Simulation summary

When Pt2AgCu5 (Cmmm) (+1.5% biaxial strain in the (010) plane) is calculated with GGA-PBEsol, the lattice constant a is 7.339 Å, the lattice constant b is 7.427 Å, the lattice constant c is 3.845 Å, the density is 12.93 g/cm³, the mean distance to the nearest neighbour is 2.582 Å and the shortest distance from Ag to its first shell of neighbours is 2.610 Å.
When L12 Fe$_{3}$Ni is calculated with r²SCAN, the density of states within about 0.2 eV of the Fermi level is 1.003 states/eV per atom, the mean Fermi velocity is 3.161 10⁵ m/s, the spin polarisation near the Fermi level is -75.28 % and the largest spin moment on one atom is 2.880 μB.
We ran rVV10 on trigonal Mo$_{3}$S$_{4}$Se$_{2}$ (P$\bar{3}$m1) (remark: without LO-TO splitting) and found that its highest zone-center phonon frequency is 378 cm⁻¹.
When cubic FeS (ferrous sulfide) (F$\bar{4}$3m) is calculated with PET-OMat-S (machine-learned potential), the formation energy is -0.3 eV per atom. As measured, FeS (phase not stated) has a formation enthalpy of -22.8 kcal/mol (298 K).
We ran PBE0 on trigonal ordered Cs$_{0.5}$Rb$_{0.5}$Cl (P$\bar{3}$m1) (+3% biaxial strain in the (0001) plane, other dimensions held) and found that its calculated smallest direct gap is 6.844 eV.
When hexagonal Mn$_{3}$Fe$_{3}$SnGe (P$\bar{6}$m2) (at 5 GPa) is calculated with GGA-PBEsol, the calculated band gap is 0.0 eV.
We ran r²SCAN on orthorhombic Sn$_{2}$SiGeS$_{8}$ (Pmmm) and found that its volume is 21 Å³ per atom.
When quartz (silicon dioxide) (P3$_{2}$21) is calculated with GGA-PBEsol, the energy relative to the P1 structure is -31.64 meV/atom.
When monoclinic TaSnPt$_{2}$Te$_{8}$ (P2/m) is calculated with r2SCAN+D3(BJ), the shortest distance from Sn to its first shell of neighbours is 2.932 Å and the longest distance from Sn to its first shell of neighbours is 2.961 Å.
We ran rigid-ion Morse (force field) on orthorhombic GeSi$_{2}$O$_{6}$ (C222) (+1.2% biaxial strain in the (001) plane) and found that its volume is 15 Å³ per atom.
When tetragonal Ir$_{2}$RhNiAl$_{4}$ (P4mm) is calculated with r2SCAN+rVV10 (remark: doubtful: it includes the strain energy of another functional's geometry), the formation energy is -1.0 eV per atom.
When Ge3N4 (P31c) (-2.25% uniaxial strain along [1-100]) is calculated with PET-OMAD-S (machine-learned potential), the volume is 12 Å³ per atom.